compound; symmetry; system; theory; result; observed
Nb2CuC; R-3m, No. 166; using the Nb2AuC cell parameters; HSE06 hybrid DFT; "N(E) within ~0.2 eV of E_F 0.463 states/eV per atom; average band velocity magnitude at E_F 5.062 10⁵ m/s"; -
Ti2N; R-3m, No. 166; -; r2SCAN meta-GGA; "calculated density 4.874 g cm⁻³; mean distance to the closest neighbouring atom 2.071 Å; lattice parameter along the a axis 3.009 Å; lattice parameter c 14.30 Å; Ti-site bond length averaged over the 3 nearest neighbours 2.071 Å"; Ti2N (P42/mnm): density 4.91 g/cm³ (X-ray density)
BaSrHfPtO6; Cm, No. 8; -; MS0; calculated electronic band gap 2.17 eV; -
Cd2SrBr6; P-62m, No. 189; -; PBE0; calculated electronic band gap 2.81 eV; -
TaVCSe2; P3m1, No. 156; -; DFT-LDA; N(E) within ~0.2 eV of E_F 0.203 states/eV per atom; -
YGaF6; Fm-3m, No. 225; (001) plane strained biaxially by -2%; TASK; calculated min. direct gap 10.43 eV; -
Y5In; P4/mmm; -; GGA-PBEsol; mean atomic volume 29.3 Å³/atom; -
Ti6InSn2; P-62m, No. 189; -; GGA-PBEsol; "min. optical phonon freq. at Γ (imag. as negative) 88.74 cm-1; e-ph resistivity at 300 K (I ∥ ab) 203.3 micro-ohm cm; phonon-limited resistivity along the c axis at 300 K 30.95 micro-ohm cm; electron-phonon coupling constant λ 0.386; electronic mean free path at T = 300 K 2.683 nm"; -
B20 CoSi; P213, No. 198; uniaxial [110] strain of -1.2%; HSE12s; calculated electronic band gap 0.00 eV; -
ZnSiN2; R3m, No. 160; 10 GPa; rev-vdW-DF2; mean atomic volume 10.1 Å³/atom; -
ScTaP2; R-3m, No. 166; -; r2SCAN meta-GGA; "calculated density 6.992 g cm⁻³; mean distance to the closest neighbouring atom 2.558 Å; lattice parameter along the a axis 3.625 Å; lattice parameter c 18.02 Å; Ta-site bond length averaged over the 6 nearest neighbours 2.540 Å"; -
Zr2Sn; I4/mcm, No. 140; -; r2SCAN meta-GGA; calculated electronic band gap 0.00 eV; -